First-principles data

NbMo7 [P4/mmm] / r2SCAN / formation enthalpy: -0.05 eV/atom
Ni6SnSb [Pmm2, no. 25] / r2SCAN / formation enthalpy: -0.11 eV/atom
RbTlVCl4 [I4mm, no. 107] / r2SCAN+U+rVV10 / formation enthalpy: -1.68 eV/atom
CeDyS3 [P2_1/m, no. 11] / r2SCAN / formation enthalpy: -2.42 eV/atom
Na3Tl3SnCl8 [R-3m, no. 166] / r2SCAN+rVV10 / formation enthalpy: -1.54 eV/atom
Pt8Ga3Ge [Pm] / r2SCAN / formation enthalpy: -0.52 eV/atom
Ti3PtBe8 [R3m, no. 160] / r2SCAN / formation enthalpy: -0.41 eV/atom
Ba5LaPd4 [C2/m] / r2SCAN / formation enthalpy: -0.51 eV/atom
Tl3TmSc2Se6 [C2/m, no. 12] / r2SCAN+rVV10 / formation enthalpy: -1.50 eV/atom
Ca2IrPt3Ga4 [P-4m2, no. 115] / r2SCAN / formation enthalpy: -0.90 eV/atom
C6H15ClN2S [P-1, no. 2] / r2SCAN+rVV10 / formation enthalpy: -0.23 eV/atom
Ag4SeS [I4_1md, no. 109] / r2SCAN+rVV10 / formation enthalpy: 0.01 eV/atom
VRhB3 [Cmcm, no. 63] / r2SCAN / formation enthalpy: -0.59 eV/atom
La2PtAuZn4 [Amm2] / r2SCAN / formation enthalpy: -0.67 eV/atom
SrNi3Ga2 [P6/mmm] / r2SCAN / formation enthalpy: -0.39 eV/atom
Mg3Ir4Sn [Pmmm, no. 47] / r2SCAN / formation enthalpy: -0.37 eV/atom